| compound | symmetry | system | functional | result |
|---|---|---|---|---|
| rhombohedral Hf3Nb3Si2 | R32, No. 155 | 1 + 1 superlattice | MACE-MPA-0 (machine-learned potential) | shear modulus (Hill average) 76.83 GPa; Young's modulus (Hill average) 201.3 GPa; highest zone-centre vibration of the computed cell 211.5 cm⁻¹; Poisson's ratio (Hill average) 0.310; longitudinal speed of sound in a polycrystal 5.199 km/s; transverse speed of sound in a polycrystal 2.727 km/s |
| trigonal HfTiBr3Cl3 | P31m, No. 157 | 3 + 3 superlattice | rev-vdW-DF2 | theoretical band gap 0.00 eV |